Computed values

[r2SCAN] Hf₃Ta₂C₃N₂ (#139) (remark: without LO-TO splitting): highest phonon wavenumber at q = 0 (without LO–TO splitting) = 651 cm-1